| crystal | case | functional | remark | result |
|---|---|---|---|---|
| SiCl3 adsorbed on Si-terminated NbSi2(10-12) precovered with 3.9 Si per nm² | 1.53 nm² cell | optB88-vdW//rev-vdW-DF2 | the same calculation in rev-vdW-DF2 missed its lab check on clean surfaces; the surface itself rearranges; the search may have missed a lower arrangement of the layer | ΔEf (vs. HCl(g), SiH4(g), H2(g)) -3.61 eV; shift in adsorption energy vs. the clean surface (positive if weaker) -0.24 eV |
| HCO adsorbed on Si-terminated HfSi(210) (axes b < c < a) | - | rev-vdW-DF2 | this method missed its lab check | ΔEf (vs. CH4(g), H2O(g), H2(g)) 0.88 eV |
| cyclopentadienyl complex [HfCp(N(CH3)2)2] on the (Hf,N)-terminated HfN(100) facet | - | optB88-vdW//rev-vdW-DF2 | the same calculation in rev-vdW-DF2 missed its lab check | energy of formation from Hf(s), CH4(g), NH3(g) and H2(g) 4.72 eV |
| PF/Rh(100) | - | rev-vdW-DF2 | this method missed its lab check | ΔEf (vs. HF(g), PH3(g), H2(g)) -3.54 eV |